crystal	space group	system	theory	result
Th4PNAs2O2	Pm, No. 6	-	PBEsol	hole effective mass m_h* harmonically averaged over directions 0.799 m_e; maximum phonon frequency at Γ (simulation cell) 470.6 cm-1
As2S2Se	P2_1/c, No. 14	freestanding sheet, number of layers: 2	rVV10	hole effective mass m_h* harmonically averaged over directions 1.569 m_e